Calculated properties

SrLi6F8 (strontium lithium fluoride) (space group No. 148); LDA (remark: doubtful); hole mass (harmonic mean over directions) 4.325 m_e
TaWS4 (tantalum tungsten sulfide) (space group No. 187); LDA; density of states within about 0.2 eV of the Fermi level 0.407 states/eV per atom
AuVF6 (space group R-3), +2% uniaxial strain along [0001]; r²SCAN; volume 13.7 Å³/atom
MgRb2IBr3 (space group No. 71), pressurized to 6 GPa; HSE06; volume 30.7 Å³/atom
AlNbF8 (aluminum niobium fluoride) (space group No. 38); HSE06+D3; calculated band gap 6.46 eV
CrRhGa (space group P3m1); r²SCAN; transverse speed of sound in a polycrystal 2.708 km/s; elastic Debye temperature 374.8 K
Ag3BiSe4 (silver bismuth selenide) (space group No. 215); r²SCAN; energy of formation -0.11 eV/atom
CBr3F (space group No. 62), pressurized to 3 GPa; PET-OMAD-S+D3(BJ) (machine-learned potential); lowest optical phonon at the zone centre (negative if imaginary) 30.50 cm⁻¹